DFT results

Within TASK, a neutral O vacancy defect (Vac$_{O}$) (next to 1 Cr and 2 Pd) in a sheet of CrPd$_2$O$_6$ (27-atom supercell) (remark: doubtful: the run may have ended in a false, metastable or unconverged electronic or spin state) is found to have an electron affinity (EA) of 7.28 eV.
Within HSE06+D3, a 2D sheet of rhombohedral Mg$_2$SeI$_2$ (#166) (3 monolayers) is found to have an electron affinity (EA) of 3.24 eV.
A 2D sheet of ordered In$_{0.5}$Ga$_{0.5}$Se$_{0.5}$Te$_{0.5}$ was studied in PBEsol (remark: doubtful), where its electron affinity (EA) equals 4.77 eV.
The (100) surface of Mg2CdS2Se (Cmc21) (18.5 Å film) was studied in HISS, where its electron affinity (EA) equals 3.19 eV.